Simulation summary

According to WC, a neutral Na-on-Rb antisite in RbNaSe in P4/nmm (24-atom cell, from the pure elements) (remark: doubtful: it includes the strain energy of another functional's geometry) has an E_form of 0.7 eV.

At the GGA-PBEsol level, a neutral phosphorus monovacancy (VP) in KBPO4F in Cc (48-atom cell, μ_i = μ_i(pure element)) shows an E_form of 11.4 eV.

At the r²SCAN+SOC level, a neutral tantalum-on-copper antisite defect (TaCu) in Ta5Cu4Ge4 in P-1 (26-atom cell, μ_i = μ_i(pure element)) (remark: doubtful: it includes the strain energy of another functional's geometry) shows an E_form of 1.4 eV.

According to SOGGA, a neutral vanadium monovacancy (v_V) (site 1 of 2) in V3GaN in Cmcm (30-atom cell, μ_i = μ_i(pure element)) (remark: doubtful: it includes the strain energy of another functional's geometry) has an E_form of 2.6 eV.

At the PET-OMat-S (machine-learned potential) level, a neutral tantalum-on-ruthenium antisite defect (TaRu) in Ta2RuFe3 in P6_3/mmc (36-atom cell, μ_i = μ_i(pure element)) shows an E_form of 0.6 eV.

According to r²SCAN+D3(BJ)-ATM, a neutral scandium-on-silver antisite defect (ScAg) in Sc4Pt2PdAg in R-3m (32-atom cell, μ_i = μ_i(pure element)) has an E_form of 1.2 eV.

At the LDA level, a neutral N vacancy (site 1 of 8) in ScGa5Al2N8 in Cm (32-atom cell, from the pure elements) (remark: doubtful: it includes the strain energy of another functional's geometry) shows an E_form of 5.1 eV.

According to MS0, a neutral gallium-on-bismuth antisite defect (GaBi) in Ca2GaBi4 in I4/mmm (28-atom cell, μ_i = μ_i(pure element)) (remark: doubtful: it includes the strain energy of another functional's geometry) has an E_form of 0.7 eV.

According to PET-OMAD-S (machine-learned potential), a neutral native gold interstitial (Au_i) in BaAuIn3 in I4mm (25-atom cell, μ_i = μ_i(pure element)) has an E_form of 0.7 eV.

According to r²SCAN+D4, a neutral nitrogen monovacancy (VN) (site 1 of 7) in Al8N7P in Cm (32-atom cell, μ_i = μ_i(pure element)) (remark: doubtful: it includes the strain energy of another functional's geometry) has an E_form of 5.8 eV.

At the r²SCAN level, a neutral hafnium monovacancy (VHf) (site 2 of 4) in ordered HfTa0.25Nb0.75N2 in Pm (32-atom cell, μ_i = μ_i(pure element)) (remark: doubtful) shows an E_form of 3.6 eV.

At the HSE06 level, a neutral magnesium monovacancy (VMg) (4-fold site) in SrMg2Sn2 in P4/nmm (30-atom cell, μ_i = μ_i(pure element)) (remark: doubtful: it includes the strain energy of another functional's geometry) shows an E_form of 1.8 eV.